According to HSE, (PHI3)(PO2I2) in P1 has a theoretical E$_{gap}$ of 2.59 eV.